Calculated properties

r2SCAN predicts that MgSnO3 [Pnma] (remark: without LO-TO splitting) has a highest phonon wavenumber at q = 0 (without LO–TO splitting) of 720 1/cm. HISS predicts that Zr2N [Pnnm] has a DOS near EF (about ±0.2 eV) of 0.349 states/eV per atom. r2SCAN+D3(BJ)-ATM gives W2Sr3O9 [R-3m] an atomic volume of 12.7 Å3/atom. r2SCAN gives Sn2GeSe3 [P3m1] (+0.8% isotropic strain within the (11-20) plane) a strain energy of 0.659 meV/atom and a mean in-plane stress σ∥ (positive = tensile) of 0.478 GPa. mBEEF gives ZrTa2NbSi2 [Cm] a DOS near EF (about ±0.2 eV) of 0.603 states/eV per atom. PET-MAD-S 1.6 (machine-learned potential) predicts that BiIn2NaI6 [R3] has a compression modulus of 13 GPa. PBEsol gives YRu2GeAs [I4mm] (remark: doubtful: it relaxed to a cell whose proportions differ from the given one's by over 8%) a DOS near EF (about ±0.4 eV) of 0.419 states/eV per atom and a maximum phonon frequency at Γ (simulation cell) of 303.7 1/cm. PBEsol predicts that NiAs-type IrSb has an atomic volume of 19.3 Å3/atom.